{"formula": "pristine (111) facet of Ag", "case": "ordered monolayer of the carboxylic acid C7HF5O2 (R-COOH → RCOO* + ½ H2, R = pentafluorophenyl), 2.78 molecules/nm², 1 per cell", "xc": "BEEF-vdW on rev-vdW-DF2 geometries", "remark": "not checked against measurements", "SAM formation energy per molecule vs the unfunctionalized surface and gas-phase precursor (negative if exothermic) [eV]": -0.44, "work function of the surface without the monolayer [eV]": 4.65}
{"formula": "bare Al(111)", "case": "ordered monolayer of the phosphonic acid C10H6F17O3P (R-PO(OH)2 → RPO3* + H2, R = 1H,1H,2H,2H-perfluorodecyl), 3.63 molecules per nm², 1 per cell", "xc": "optB88-vdW on rev-vdW-DF2 geometries", "remark": "not checked against measurements; a thicker slab binds a little more weakly", "SAM formation energy per molecule vs the unfunctionalized surface and gas-phase precursor (negative if exothermic) [eV]": -4.62}
{"formula": "bare Ni(111)", "case": "ordered monolayer of the thiol C18H38S (R-SH → RS* + ½ H2, R = octadecyl), 3.85 molecules per nm², 1 per cell", "xc": "optB88-vdW on rev-vdW-DF2 geometries", "remark": "not checked against measurements", "SAM formation energy per molecule vs the unfunctionalized surface and gas-phase precursor (negative if exothermic) [eV]": -3.62}
{"formula": "pristine (110) facet of Cu", "case": "ordered monolayer of the phosphonic acid C18H39O3P (R-PO(OH)2 → RPO3H* + ½ H2, R = octadecyl), 3.72 molecules/nm², 1 per cell", "xc": "rev-vdW-DF2", "remark": "not checked against measurements; a thicker slab binds a little more weakly", "SAM formation energy per molecule vs the unfunctionalized surface and gas-phase precursor (negative if exothermic) [eV]": -3.30, "area-normalised energy of reaction between the uncoated substrate and the vapour (negative when exothermic) [eV/nm²]": -12.3}
{"formula": "bare tetragonal SrTiO3(001), SrO-ended", "case": "ordered monolayer of C6H6O (R-OH → RO* + H*, R = phenyl, H* on a surface anion), 4.95 molecules per nm², 3 per cell", "xc": "rev-vdW-DF2", "remark": "not checked against measurements", "SAM formation energy per molecule vs the unfunctionalized surface and gas-phase precursor (negative if exothermic) [eV]": -1.64, "area-normalised energy of reaction between the uncoated substrate and the vapour (negative when exothermic) [eV/nm²]": -8.1}
{"formula": "adsorbate-free AlN(10-10)", "case": "ordered monolayer of the thiol C6H5F9S (R-SH → RS* + H*, R = 1H,1H,2H,2H-perfluorohexyl, H* on a surface anion), 2.59 molecules/nm², 2 per cell", "xc": "rev-vdW-DF2", "remark": "not checked against measurements", "SAM formation energy per molecule vs the unfunctionalized surface and gas-phase precursor (negative if exothermic) [eV]": -3.48, "area-normalised energy of reaction between the uncoated substrate and the vapour (negative when exothermic) [eV/nm²]": -9.0}
{"formula": "anatase-type TiO2 with a clean exposed (101) plane", "case": "ordered monolayer of C6H6O (R-OH → RO* + H*, R = phenyl, H* on a surface anion), 3.45 molecules/nm², 2 per cell", "xc": "r2SCAN+rVV10 on rev-vdW-DF2 geometries", "remark": "not checked against measurements", "SAM formation energy per molecule vs the unfunctionalized surface and gas-phase precursor (negative if exothermic) [eV]": -1.43}
{"formula": "pristine (111) facet of Rh", "case": "ordered monolayer of the sulfonic acid C8H18O3S (R-SO3H → RSO3* + ½ H2, R = octyl), 3.22 molecules/nm², 1 per cell", "xc": "BEEF-vdW on rev-vdW-DF2 geometries", "remark": "not checked against measurements", "SAM formation energy per molecule vs the unfunctionalized surface and gas-phase precursor (negative if exothermic) [eV]": -1.23, "work function of the surface without the monolayer [eV]": 5.37}